Calculated properties

amorphous Hf59Ge22Ta19 oxide was studied in r²SCAN+rVV10 (remark: a learned potential made the glass), where its electronic dielectric constant equals 4.09 and its static dielectric constant equals 16.8.
Within r2SCAN meta-GGA, amorphous Ge₄₁Sb₂₅Se₃₄ (remark: a learned potential made the glass) is found to have a static dielectric constant of 25.278.
Within r²SCAN+rVV10, amorphous 75SiO₂–16.2B₂O₃–8.8Al₂O₃ (mol%) (remark: a learned potential made the glass) is found to have a Cahill-Pohl minimum thermal conductivity at 300 K of 0.98 W/(m K), a Cahill-Pohl minimum thermal conductivity at high temperature of 1.1 W/(m K), a longitudinal speed of sound of 5.35 km/s and a transverse speed of sound of 3.21 km/s.
Substitutional Ge on the Sn site in amorphous Sn₃₃.₃₃O₆₆.₆₇ (average over sites) was studied in r2SCAN meta-GGA (remark: the same calculation in HSE06 failed its lab check; a learned potential made the glass), where its transition level above valence band (+1/0) equals 0.16 eV.
Within r²SCAN+rVV10, amorphous 60.1HfO₂–25.9Y₂O₃–10.5La₂O₃–3.5Al₂O₃ (mol%) (remark: a learned potential made the glass) is found to have a mean Born charge (Al) of 2.76 e, a mean Born charge (Hf) of 4.77 e, a mean Born charge (La) of 4.18 e, a mean Born charge (O) of -2.47 e and a mean Born charge (Y) of 3.82 e.
Within r²SCAN+rVV10, amorphous 83.6SiO₂–5.8Al₂O₃–10.6ZnO (mol%) (remark: a learned potential made the glass; the cells have voids; this method failed its lab check; its conductivities tend to be low) is found to have a Allen-Feldman thermal conductivity (100 K) of 0.435 W/(m K), a Allen-Feldman thermal conductivity (150 K) of 0.598 W/(m K), a Allen-Feldman thermal conductivity (200 K) of 0.712 W/(m K), a Allen-Feldman thermal conductivity (250 K) of 0.796 W/(m K), a Allen-Feldman thermal conductivity (400 K) of 0.945 W/(m K) and a Allen-Feldman thermal conductivity (500 K) of 1.00 W/(m K).
Within r²SCAN+rVV10, amorphous 57.6In₂O₃–30.5MgO–11.9Al₂O₃ (mol%) (remark: a learned potential made the glass) is found to have a density of 5.87 g/cm³.
amorphous Nb50Zr50 oxide was studied in r²SCAN+rVV10 (remark: a learned potential made the glass; this method failed its lab check; its conductivities tend to be low), where its Allen-Feldman thermal conductivity at 300 K equals 0.886 W/(m K) and its thermal diffusivity at 300 K equals 0.378 mm²/s.
Substitutional Pd on the Si site in amorphous Si₄₂.₈₆N₅₇.₁₄ was studied in HSE06 hybrid DFT (remark: this method missed its lab check in oxides; a learned potential made the glass; only 2 of 6 sites gave a value), where its standard deviation over sites of the vertical level above valence band (charge +1 to 0) equals 0.25 eV.
Within r²SCAN+rVV10, amorphous 35.3La₂O₃–33.1SiO₂–23ZrO₂–8.6Sc₂O₃ (mol%) (remark: a learned potential made the glass) is found to have a harmonic heat capacity (500 K) of 0.491 J/(g K) and a harmonic heat capacity (600 K) of 0.507 J/(g K).
amorphous 21.2Ta₂O₅–8.5TiO₂–70.3TeO₂ (mol%) was studied in r²SCAN+rVV10 (remark: a learned potential made the glass), where its mean Born charge (O) equals -2.36 e, its mean Born charge (Ta) equals 6.43 e, its mean Born charge (Te) equals 4.37 e and its mean Born charge (Ti) equals 5.20 e.
Within r²SCAN+rVV10, amorphous Ge₃₄Sb₃₁Te₃₅ (remark: a learned potential made the glass) is found to have a harmonic heat capacity (500 K) of 0.230 J/(g K) and a harmonic heat capacity (600 K) of 0.231 J/(g K).
Within r²SCAN+rVV10, amorphous As₃₇Sb₂₂Te₄₁ (remark: a learned potential made the glass) is found to have a harmonic heat capacity (100 K) of 0.182 J/(g K), a harmonic heat capacity (150 K) of 0.207 J/(g K), a harmonic heat capacity (200 K) of 0.217 J/(g K), a harmonic heat capacity (250 K) of 0.223 J/(g K), a harmonic heat capacity (300 K) of 0.226 J/(g K) and a harmonic heat capacity (400 K) of 0.229 J/(g K).
Within r²SCAN+rVV10, amorphous 37Ta₂O₅–50.7MgO–12.3HfO₂ (mol%) (remark: a learned potential made the glass; this method failed its lab check; its conductivities tend to be low) is found to have a Allen-Feldman thermal conductivity (100 K) of 0.382 W/(m K), a Allen-Feldman thermal conductivity (150 K) of 0.536 W/(m K), a Allen-Feldman thermal conductivity (200 K) of 0.649 W/(m K), a Allen-Feldman thermal conductivity (250 K) of 0.731 W/(m K), a Allen-Feldman thermal conductivity (400 K) of 0.864 W/(m K) and a Allen-Feldman thermal conductivity (500 K) of 0.907 W/(m K).
Within r²SCAN+rVV10, amorphous 55Bi₂O₃–23Al₂O₃–22Nb₂O₅ (mol%) (remark: a learned potential made the glass) is found to have a density of 6.710 g/cm³, a Young's modulus of 65.774 GPa, a mean coordination of the cations of 5.216, a mean bond length of 2.128 Å and a formation energy of -2.167 eV/atom.
Within r²SCAN+rVV10, amorphous 82.4SiO₂–8.8B₂O₃–8.8La₂O₃ (mol%) (remark: a learned potential made the glass) is found to have a longitudinal speed of sound of 5.26 km/s and a transverse speed of sound of 3.02 km/s.